Computed values

Task: estimate the DFT-r2SCAN result for InNbN2 (P4/mmm) (remark: doubtful: it includes the strain energy of another functional's geometry).
Answer: mixing enthalpy with respect to Fm-3m InN and Fm-3m NbN 282.4 meV atom⁻¹